PET-MAD-S 1.6+D3(BJ) (machine-learned potential) gives AcGaF6 (space group R-3m) (at 12 GPa) a volume of 11.5 Å³ per atom.

HSE06 gives alpha-Ti (space group P63/mmc) (-2% uniaxial strain along [0001]) a computed band gap of 0.00 eV. Measurements on unstrained Ti (P63/mmc) find a band gap of 0 eV (a metal, no gap).